rhombohedral LaCo2 (R-3m)
functional: PBE
volumetric mass density: 8.70 g/cm3
decomposition energy ΔE_d (compound minus competing phases): 43 meV atom⁻¹
atomisation energy per atom: 4.79 eV/atom
density of states at the Fermi level: 0.86 per eV per atom

monoclinic Ag2Fe2TeSe3 (C2)
functional: HSE06
net magnetization: 0.0 Bohr magnetons per atom

cubic KNaLiP (F-43m)
functional: the Wannier-Mott model (on r2SCAN's masses and permittivity)
theoretical electron–hole binding energy counted in the optical gap E_opt: 0.06 eV

triclinic ordered NpBr0.5Cl3.5 (P1)
functional: r2SCAN+rVV10
E_form: -2.1 eV/atom

monoclinic Sr3Ni2O4(PO4)2 (C2/m)
functional: r2SCAN+U
E_form: -2.4 eV/atom

trigonal Cu2B3S4 (P-3m1)
functional: PBE
V/N: 15 Å3/atom

hexagonal TlSrIO6 (P-6c2)
functional: r2SCAN
volumetric mass density: 6.13 g/cm3
decomposition energy ΔE_d (compound minus competing phases): 17 meV atom⁻¹
atomisation energy per atom: 3.65 eV/atom

elpasolite Rb2KScF6 (Fm-3m)
functional: G0W0 with spin-orbit coupling
theoretical VBM–CBM gap: 11.0 eV

tetragonal Rb4CrAsP2 (I4/m)
functional: r2SCAN+rVV10
E_form: -0.4 eV/atom

hexagonal BaPtAs (P-6m2)
functional: r2SCAN
V/N: 26 Å3/atom

triclinic FeSnF6 (P-1)
functional: r2SCAN+U
theoretical VBM–CBM gap: 1.9 eV

monoclinic Na2BiSb (P21/c)
functional: r2SCAN+rVV10
volumetric mass density: 5.21 g/cm3
atomisation energy per atom: 2.29 eV/atom